First-principles data

formula & system & theory & remark & change in potential energy ΔU at t = 20.8 fs [eV] & change in potential energy ΔU at t = 41.8 fs [eV] & change in potential energy ΔU at t = 70.3 fs [eV] & change in potential energy ΔU at t = 104.8 fs [eV] & change in potential energy ΔU at t = 136.3 fs [eV] & change in potential energy ΔU at t = 179.8 fs [eV] \\
\hline
aminated monoclinic HfO2(001), with 3.8 bridging NH2 and 3.8 bridging OH per nm², then modified (added HCl: 5.7 per nm²) & recoil ejection of Cl from the surface, kick along the outward normal to the Cl atom, which has no covalent bonds to the surface and lies 0.08 Å below the highest atom, 1.06 nm² cell at 0 K, one trajectory after a recoil of 1.248 eV & r2SCAN molecular dynamics & may be off, as the trajectory didn't conserve energy well & 0.14 & 0.37 & 0.49 & 0.57 & 0.67 & 0.72 \\